DFT results

full-Heusler MnCo₂Al, (001) in-plane biaxial strain of -0.75% by GGA-PBEsol -> orbital moment of the most magnetic element 0.015 Bohr magnetons, E_strained − E_unstrained 1.054 meV/atom, mean in-plane stress σ_∥ (positive = tensile) -1.981 GPa